Calculated properties

Task: estimate the r²SCAN result for Al12Pt19Pd in Cm.
Answer: lattice constant a 10.85 Å, lattice constant b 7.948 Å and lattice constant c 10.77 Å

Task: estimate the HSE06 result for Ni2Cu6Ru in Immm (remark: doubtful).
Answer: formation energy 0.11 eV/atom

Q: What does r²SCAN give for HgAg2Pd4 in Immm?
A: The density is 12.27 g/cm³, the mean distance to the nearest neighbour is 2.805 Å, the lattice constant a is 2.948 Å, the lattice constant b is 3.811 Å, the lattice constant c is 20.28 Å and the mean distance from Ag to its 12 nearest neighbours is 2.845 Å.

Q: What does rVV10 give for a neutral In-on-Ga antisite (next to 1 Ga and 3 Se) in In3Ga5Te4Se4 in Pm (32-atom cell)?
A: The computed gap between filled and empty levels is 0.073 eV.

Task: estimate the SevenNet-l3i5 (machine-learned potential) result for the Mo2WTa (010) surface in Imm2 (9.0 Å film).
Answer: surface energy 2.73 J/m2

Q: What does PBEsol give for Cu2SiTe3 in Cm?
A: The density of states within about 0.4 eV of the Fermi level is 0.196 states/eV per atom.

Q: What does r²SCAN give for Pd3U3Sb4 in I-43d?
A: The largest spin moment on one atom is 2.059 μB.

Task: estimate the PBEsol result for the ZnRh3Hf4 (100) surface in I4/mmm (6.9 Å film) (remark: doubtful: the cells may differ in a second way, such as a distortion that only some of them made, so their differences needn't come from the stated change).
Answer: surface energy 1.70 J/m2